formula; space group; functional; remark; result
S8TiV2W; #25; LDA; -; "DOS within ~0.4 eV of E_F 0.563 states/eV per atom; spin polarisation near the Fermi level 6.92 %; maximum site-projected spin moment 0.615 Bohr magnetons"
ordered AuIn0.5Ga0.5Te2; #121; MACE-MPA-0 (machine-learned potential); without LO-TO splitting; top zone-centre optical mode 176 cm⁻¹